Simulation summary

With GGA-PBEsol, we obtain for hafnium (Hf) (Im-3m) an average DOS within approximately ±0.2 eV of the Fermi level of 1.803 states/eV per atom and a mean Fermi speed of 4.015 10⁵ m/s.
Calculations on L10 ZnPd (P4/mmm) (uniaxial strain ∥ [001]: +1.6%, transverse dimensions constant) with PBE+SOC yield an average DOS within approximately ±0.2 eV of the Fermi level of 0.213 states/eV per atom and a mean Fermi speed of 11.47 10⁵ m/s.
With GGA-PBEsol, we obtain for HfCo3Al2 (P6/mmm) an average DOS within approximately ±0.2 eV of the Fermi level of 0.846 states/eV per atom, a near-E<sub>F</sub> spin polarization of -31.11 % and a largest atomic spin magnetic moment of 0.206 Bohr magnetons.
With LDA, we obtain for PbGeAs2 (R3m) (on the lattice of PbSiAs2) an average DOS within approximately ±0.2 eV of the Fermi level of 0.250 states/eV per atom and a mean Fermi speed of 5.114 10⁵ m/s.